Calculated properties

CaF2 (space group Fm-3m), O on F's site next to a vacancy of Ca by PBE0 (remark: the host may rearrange around O_F–v_Ca(-1); O_F–v_Ca can rearrange into a lower defect; the host may rearrange around O_F(+1)) -> complex binding energy (O_F• + v_Ca′′ ⇌ (O_F-v_Ca)′, positive if bound) 1.80 eV
zinc-blende Si0.5Ge0.5, arsenic-on-silicon substitution complexed with a missing germanium atom, compositionally ordered alloy by HSE (remark: As_Si–v_Ge(-2) can rearrange into a lower defect; v_Ge(-3) can rearrange into a lower defect) -> complex binding energy (As_Si• + v_Ge′′′ ⇌ (As_Si-v_Ge)′′, positive if bound) 1.75 eV
sinoite (disilicon dinitride oxide), boron-on-silicon substitution complexed with a boron-on-silicon substitution by r²SCAN (remark: the host may rearrange around B_Si–B_Si(+1)) -> complex binding energy (B_Si× + B_Si• ⇌ (B_Si-B_Si)•, positive if bound) 1.42 eV
ordered Hf0.5Zr0.5O2 (space group Pc), gallium-on-hafnium substitution complexed with a magnesium-on-hafnium substitution, compositionally ordered alloy by HSE (remark: the host may rearrange around Ga_Hf–Mg_Hf(+2); the host may rearrange around Ga_Hf(+1); the host may rearrange around Mg_Hf(+1); a lower state of Mg_Hf(+1) may be missing) -> complex binding energy (Fermi level at the host's own trapped hole's level, positive if bound) 0.91 eV
β-gallia (space group C2/m), calcium-on-gallium substitution complexed with a missing oxygen atom by PBE0 -> complex binding energy (Ca_Ga• + v_O•• ⇌ (Ca_Ga-v_O)•••, positive if bound) 0.48 eV, complex binding energy (Ca_Ga× + v_O•• ⇌ (Ca_Ga-v_O)••, positive if bound) 0.63 eV, complex binding energy (Ca_Ga′ + v_O•• ⇌ (Ca_Ga-v_O)•, positive if bound) 1.03 eV, complex binding energy (Ca_Ga′ + v_O× ⇌ (Ca_Ga-v_O)′, positive if bound) 0.50 eV
beta-trisilicon tetranitride, carbon-on-nitrogen substitution complexed with a phosphorus-on-silicon substitution by PBE0 -> complex binding energy (C_N• + P_Si• ⇌ (C_N-P_Si)••, positive if bound) -0.29 eV, complex binding energy (C_N× + P_Si• ⇌ (C_N-P_Si)•, positive if bound) 0.48 eV, complex binding energy (C_N′ + P_Si• ⇌ (C_N-P_Si)×, positive if bound) 1.52 eV, complex binding energy (C_N′ + P_Si′ ⇌ (C_N-P_Si)′′, positive if bound) -0.07 eV
4H-carborundum, arsenic-on-silicon substitution complexed with a chlorine-on-carbon substitution by r²SCAN -> complex binding energy (As_Si• + Cl_C•• ⇌ (As_Si-Cl_C)•••, positive if bound) -0.48 eV, complex binding energy (As_Si• + Cl_C• ⇌ (As_Si-Cl_C)••, positive if bound) 0.80 eV, complex binding energy (As_Si• + Cl_C× ⇌ (As_Si-Cl_C)•, positive if bound) 1.05 eV, complex binding energy (As_Si• + Cl_C′ ⇌ (As_Si-Cl_C)×, positive if bound) 1.34 eV
diamond-cubic Ge (space group Fd-3m), Bi on Ge's site next to Sn on Ge's site by HSE -> complex binding energy (p-type limit, EF = Ev, positive if bound) -0.02 eV, complex binding energy (EF = Ev + Eg/2, positive if bound) -0.02 eV, complex binding energy (n-type limit, EF = Ec, positive if bound) -0.02 eV, complex binding energy (neutral pair from neutral constituents, positive if bound) -0.02 eV
C (space group Fd-3m), Mg on C's site next to interstitial H by HSE -> complex binding energy (p-type limit, EF = Ev, positive if bound) 1.95 eV, complex binding energy (EF = Ev + Eg/2, positive if bound) 3.70 eV, complex binding energy (n-type limit, EF = Ec, positive if bound) -0.06 eV, complex binding energy (neutral pair from neutral constituents, positive if bound) 3.61 eV
monoclinic hafnium dioxide (space group P2_1/c), tin-on-hafnium substitution complexed with a tantalum-on-hafnium substitution by r²SCAN (remark: some electrons of Sn_Hf–Ta_Hf(-3) may be the host's own) -> complex binding energy (Sn_Hf′′ + Ta_Hf′ ⇌ (Sn_Hf-Ta_Hf)′′′, positive if bound) -0.19 eV
monoclinic zirconium oxide (space group P2_1/c), carbon-on-oxygen substitution complexed with a tantalum-on-zirconium substitution by r²SCAN (remark: the host may rearrange around C_O(+4)) -> complex binding energy (C_O•••• + Ta_Zr• ⇌ (C_O-Ta_Zr)•••••, positive if bound) -0.25 eV
corundum (aluminium oxide), fluorine-on-oxygen substitution complexed with a lanthanum-on-aluminum substitution by PBE0 (remark: the host may rearrange around F_O–La_Al(+3)) -> complex binding energy (F_O• + La_Al•• ⇌ (F_O-La_Al)•••, positive if bound) -0.18 eV